Computed values

* HfTiAsP (space group P-3m1): optB88-vdW density of states within about 0.4 eV of the Fermi level 0.360 states/eV per atom